Simulation summary

amorphous InGaZnO4, In atom (neighbours O at 2.12, 2.15, 2.16, 2.20 and 2.28 Å; nearest metal Ga at 3.19 Å; 2.05 Å from the defect) at an O vacancy (charge +1; the missing O was bonded to 3 In; nearest metals In at 1.9 Å, In at 2.0 Å, In at 2.2 Å, Zn at 3.1 Å and In at 3.2 Å) by r2SCAN (remark: not checked against measurements; a learned potential made the glass; it may ionize in a larger cell; this method's Ga and In couplings were 30 to 70% too small in two measured radicals; the isotropic part lacks core polarization; this form is never the stable one in HSE06) -> A_iso(¹¹⁵In) 347 MHz, ¹¹⁵In hyperfine coupling tensor principal component (smallest in magnitude) 332 MHz, second-strongest principal hyperfine coupling to the indium-115 nucleus 334 MHz, ¹¹⁵In hyperfine coupling tensor principal component (largest in magnitude) 375 MHz